First-principles data

When a substitutionally disordered alloy of Nb0.25Mn0.75NiP in Pnma, #62 is calculated with r2SCAN, the V/N is 12.3 A^3/atom.
When a Mn dopant on a Ga site in Sr6Y2Ga4O15 in C2, #5 (4c site (0.01, 0.51, 0.23)) is calculated with r²SCAN with HSE06 band edges (remark: further charges may be stable), the (-/3-) CTL above the VBM is 4.56 eV, the (-/3-) CTL below the CBM is 0.68 eV, the (3-/4-) CTL above the VBM is 5.19 eV and the (3-/4-) CTL below the CBM is 0.05 eV.
When a Cs monovacancy in CsTbZnSe3 in Cmcm, #63 is calculated with HSE06 (remark: further charges may be stable; 4f levels left out), the (0/-) CTL above the VBM is 0.07 eV and the (0/-) CTL below the CBM is 2.91 eV.
When Co3Al2B2(110) surface in Cmmm, #65 (terminated by Al over B) is calculated with r2SCAN, the work function φ is 4.90 eV.
When Tl2Hg3S4(20-1) surface in C2/c, #15 (terminated by Tl over S, Hg, Tl, HgS2 and S, from the bulk band edges) is calculated with HSE06, the valence band maximum below the vacuum level is 5.95 eV.
We ran r²SCAN+rVV10 on ZrTe2S in P21/m, #11 and found that its Zr–S nearest-neighbor distance is 2.58 Å and its shortest Te–Te distance is 2.77 Å.
We ran r2SCAN on A15 Cr3Ge(110) surface (terminated by a half layer of Ge over Cr) and found that its outward relaxation of surface Ge atoms relative to the slab center is 0.06 Å.
We ran HSE06 on a (11-20) slab of Ga3O3(PO4) in R3m, #160 (terminated by GaO over O, from the bulk band edges) and found that its CBM depth below vacuum is 3.86 eV.